First-principles data

According to B3LYP-D4/C-PCM, the third transition state in the aqueous cleavage of the Si-Ge bond of Si(OH)2-Ge on an edge of a ten-atom cage cut from silicon and capped with H, as on a (100) face, with Si elsewhere (a cluster model of SiGe) by HF (3 further explicit waters, etchant at 1 mol/L, associative path; at this point: 2 H transfers) has a d(Si–Ge) for the bond to the leaving group of 4.173 Å and a magnitude of the unstable-mode frequency of 1471 cm^-1.
According to B3LYP-D4/C-PCM, the first transition state (TS1) for aqueous Si-Ge scission in the SiGe model cluster Si(GeH3)2(OH)-GeH3 by HF in the presence of H3O⁺ (3 further explicit waters, etchant at 1 mol/L, its parts already together, associative path; at this point: Si-F forms and H transfer) has a d(Si–Ge) for the bond to the leaving group of 2.389 Å, a magnitude of the unstable-mode frequency of 185 cm^-1, a silicon–fluorine separation along the forming bond of 2.289 Å and an angle of the bond being formed to the leaving-group bond of 81 °.
At the B3LYP-D4/C-PCM level, the second transition state in the aqueous cleavage of the Si-Ge bond of SiH2(OH)-GeH3 (a cluster model of SiGe) by NH2O⁻ (3 further explicit waters, etchant at 1 mol/L, associative path; at this point: Si-Ge breaks) shows a d(Si–Ge) for the bond to the leaving group of 2.981 Å and a magnitude of the unstable-mode frequency of 70 cm^-1.
According to B3LYP-D4/C-PCM, the fifth transition state in the aqueous cleavage of the Si-Ge bond of SiF3-Ge(GeH3)3 (a cluster model of SiGe) by OH⁻ (3 further explicit waters, etchant at 1 mol/L, associative path; at this point: H transfer) has a d(Si–Ge) for the bond to the leaving group of 4.943 Å and a magnitude of the unstable-mode frequency of 1275 cm^-1.
At the B3LYP-D4/C-PCM level, the third transition state in the aqueous cleavage of the Si-Ge bond of SiF3-Ge(GeH3)3 (a cluster model of SiGe) by HF2⁻ (3 further explicit waters, etchant at 1 mol/L, associative path; at this point: Si-Ge breaks) (remark: the vibrations don't confirm a saddle) shows a d(Si–Ge) for the bond to the leaving group of 3.621 Å and a magnitude of the unstable-mode frequency of 24 cm^-1.
At the B3LYP-D4/C-PCM level, the second reaction intermediate of Si-Ge bond breaking in the wet etching of SiGe by aqueous HF2⁻ (cluster model SiH2(GeH3)-GeH3) (6 further explicit waters, etchant at 1 mol/L, associative path; at this point: with the bond broken and a new group on the center) shows a d(Si–Ge) for the bond to the leaving group of 4.040 Å, a silicon–fluorine distance in the new bond of 1.661 Å and a bond angle between the newly attached and departing groups of 92 °.